Calculated properties

compound & system & method & isotropic hyperfine parameter A_iso of ¹⁴N [MHz] & axial part b of the ¹⁴N hyperfine interaction (A∥ = a_iso + 2b) [MHz] & quadrupolar coupling constant C_Q for nitrogen-14 [MHz] & net spin within the atom's Voronoi cell [electrons] \\
\hline
β-trisilicon tetranitride & N-site vacancy next to a Si-site vacancy, charge +1, spin 1, on the N site with 3 Si at a mean 1.73 Å, about C1 symmetry, nucleus: N with 2 Si at 1.69 to 1.70 Å, with the most spin & DD-PBE0 on HSE06 geometries & 20.5 & 18.1 & 5.16 & 0.806 \\